Computed values

At the AM05 level, Ga2NP (P3m1, #156) shows a volume of 15.6 Å³ per atom.

At the DFT (PBEsol) level, Y2Sc5GaN8 (P4/mmm) (-2% biaxial strain in the (001) plane) (remark: without LO-TO splitting) shows a top optical phonon of 601 cm⁻¹.

At the PET-OMat-S (machine-learned potential) level, Pt3Co5Si8 (Cm, #8) (remark: without LO-TO splitting) shows a top optical phonon of 427 cm⁻¹.

At the PBE+D3(BJ) level, VSeTe (P-6m2, #187) (P-6m2 order with 30% unlike pairs) shows a density of states within about 0.4 eV of the Fermi level of 0.648 states/eV per atom, a spin polarisation near the Fermi level of -22.73 % and a largest spin moment on one atom of 0.778 μB.

At the PBE+D3(BJ) level, HfNb3S8 (C2/m, #12) shows a volume of 19.0 Å³ per atom.

According to DFT (PBEsol), In2GaSb2As (Imm2, #44) has a volume of 30.3 Å³ per atom.

At the SevenNet-l3i5 (machine-learned potential) level, Y2MnCoO6 (P-6m2, #187) (-1% biaxial strain in the (11-20) plane) (remark: not the ground state) shows an energy relative to the unstrained cell of 1.955 meV/atom and a mean in-plane stress, positive in tension of -2.698 GPa.

According to r2SCAN meta-GGA, V2SSe3 (P3m1) has a density of states within about 0.2 eV of the Fermi level of 0.205 states/eV per atom, a spin polarisation near the Fermi level of -42.83 % and a largest spin moment on one atom of 0.975 μB.

According to r2SCAN meta-GGA, MgInAlO4 (R3m, #160) has an elastic Debye temperature of 578.2 K.

According to r2SCAN meta-GGA, Ba2TiSnO6 (P4/mmm, #123) (+2% biaxial strain in the (001) plane) has a strain normal to the (001) plane of -1.252 %.

According to DFT (PBEsol), an ultrathin sheet of Pd5AlI2 (+1.5% uniaxial strain in its plane, at right angles to a shortest lattice vector, other dimensions held) (remark: without LO-TO splitting) has a top optical phonon of 266 cm⁻¹.

According to r2SCAN meta-GGA, ordered ZrTa0.5Nb0.5N2 (P-6m2, #187) (+0.75% biaxial strain in the (11-20) plane) has a density of states within about 0.2 eV of the Fermi level of 0.382 states/eV per atom.